[r2SCAN] Pd2AgSb2 (space group C2/m): closest Pd–Sb contact distance = 2.74 angstrom, closest Pd–Ag contact distance = 2.80 angstrom
[r2SCAN] monoclinic K2 O15 Si6 Ti1 (space group #9): closest Si–O contact distance = 1.58 angstrom, closest Ti–O contact distance = 1.93 angstrom, closest K–O contact distance = 2.72 angstrom
[r2SCAN] monoclinic Al1 V6 W2 (space group #12): smallest vanadium–vanadium separation d_min = 2.54 angstrom, closest V–W contact distance = 2.60 angstrom, closest V–Al contact distance = 2.67 angstrom
[r2SCAN] HfPd4In3 (space group I4/mmm): closest Hf–Pd contact distance = 2.81 angstrom, closest Pd–In contact distance = 2.81 angstrom